- Ca2ZrSnS6 (space group P21/c, No. 14), under biaxial strain of +0.8% in the (001) plane: r²SCAN hole mass (harmonic mean over directions) 0.613 m_e, energy relative to the unstrained cell 1.188 meV/atom, mean in-plane stress, positive in tension 1.128 GPa
- Ga2AlP3 (space group Cm, No. 8), under biaxial strain of +1% in the (010) plane: r²SCAN hole mass (harmonic mean over directions) 0.329 m_e, energy relative to the unstrained cell 2.339 meV/atom, mean in-plane stress, positive in tension 1.914 GPa
- Rb2NiBrCl2I (space group Amm2): HSE06 (remark: doubtful) hole mass (harmonic mean over directions) 1.837 m_e
- C30H36Br2N2S4 (space group P-1, No. 2): LAK hole mass (harmonic mean over directions) 4.560 m_e
- C6Cl2N2S4 (space group P21/c, No. 14), at 2 GPa: GAM hole mass (harmonic mean over directions) 2.309 m_e
- PbB2ZrO6 (space group R-3, No. 148): r²SCAN hole mass (harmonic mean over directions) 2.129 m_e, shear modulus (Hill average) 47.67 GPa, Young's modulus (Hill average) 125.5 GPa, elastic constant C11 252.0 GPa, elastic constant C12 89.77 GPa
- Mg6SnO8 (space group Fm-3m, No. 225), under biaxial strain of +0.75% in the (001) plane: MS0 (remark: doubtful) hole mass (harmonic mean over directions) 1.604 m_e
- TeSeO4 (space group Ima2), -1.5% biaxial strain in the (100) plane: PBEsol hole mass (harmonic mean over directions) 1.235 m_e, energy relative to the unstrained cell 1.890 meV/atom, mean in-plane stress, positive in tension -0.992 GPa
- copper metasilicate (CuSiO3) (space group Pmma, No. 51), under biaxial strain of -2.4% in the (001) plane: r²SCAN+D3(BJ) (remark: not the ground state; doubtful) hole mass (harmonic mean over directions) 2.022 m_e, energy relative to the unstrained cell 8.079 meV/atom
- GeAsS3 (space group C2/m, No. 12), at the lattice parameters of SiAsS3: LDA hole mass (harmonic mean over directions) 0.999 m_e
- Zn2Cd3S3Se2 (space group R3m): PBEsol hole mass (harmonic mean over directions) 0.253 m_e
- CsRbCa2P2 (space group P4mm): PBEsol hole mass (harmonic mean over directions) 0.797 m_e
- ordered Zr0.75Ti0.25O2 (space group P-43m, No. 215), under biaxial strain of +2.4% in the (001) plane: HSE06 (remark: doubtful: two programs disagree under PBEsol) hole mass (harmonic mean over directions) 2.519 m_e
- uranyl fluoride (UO2F2) (space group R-3m, No. 166): TASK hole mass (harmonic mean over directions) 4.119 m_e
- cubic strontium stannate (space group Pm-3m, No. 221): SG4 (remark: doubtful) hole mass (harmonic mean over directions) 0.987 m_e
- C2H8N2 (space group P21/c): HSE06+D3 (remark: doubtful) hole mass (harmonic mean over directions) 1.478 m_e
- CsGeO6Br (space group P312, No. 149): LDA (remark: doubtful) hole mass (harmonic mean over directions) 6.138 m_e
- C18H4F4N4S4 (space group P-1), at 1 GPa: r²SCAN+D3(BJ) hole mass (harmonic mean over directions) 1.512 m_e
- GeAs2O7 (space group P63/m, No. 176): AK13 (remark: doubtful) hole mass (harmonic mean over directions) 3.202 m_e
- C4H6N2O4 (space group P-1, No. 2): TASK (remark: doubtful) hole mass (harmonic mean over directions) 3.501 m_e
- Pb2SnTiO6 (space group P4/mmm, No. 123): rSCAN hole mass (harmonic mean over directions) 0.508 m_e
- ScGa3Al2N6 (space group C222, No. 21): PBEsol (remark: doubtful) hole mass (harmonic mean over directions) 2.869 m_e
- In4Ga2Se5S (space group P3m1, No. 156): rev-vdW-DF2 (remark: doubtful: the gap is so narrow that the bands may be inverted) hole mass (harmonic mean over directions) 0.090 m_e
- Mg2Pb3GeSn2S8 (space group C2/m, No. 12): r²SCAN (remark: doubtful: the gap is so narrow that the bands may be inverted) hole mass (harmonic mean over directions) 0.114 m_e
- Y2TaNbN4O2 (space group Pm): LDA hole mass (harmonic mean over directions) 0.913 m_e
- arsenic(III) oxide (As2O3) (space group R3m, No. 160), -1% uniaxial strain parallel to [1-100]: SCAN+rVV10 hole mass (harmonic mean over directions) 1.047 m_e, energy relative to the unstrained cell 0.770 meV/atom, uniaxial stress, positive in tension -1.287 GPa
- ScMnBr5 (space group C2/c, No. 15): r²SCAN hole mass (harmonic mean over directions) 1.066 m_e, largest spin moment on one atom 4.487 μB
- CsKSe (space group P4/nmm, No. 129): optB88-vdW hole mass (harmonic mean over directions) 1.524 m_e
- Y6WS12 (space group R-3, No. 148): LDA hole mass (harmonic mean over directions) 0.571 m_e
- Ga2S3 (space group Cm): PBEsol (remark: doubtful) hole mass (harmonic mean over directions) 1.035 m_e
- Ag2InAsS4 (space group Aem2, No. 39): PBEsol (remark: doubtful) hole mass (harmonic mean over directions) 1.095 m_e
- BaOsF6 (space group R-3m, No. 166): r²SCAN+D3(BJ)-ATM (remark: doubtful) hole mass (harmonic mean over directions) 7.865 m_e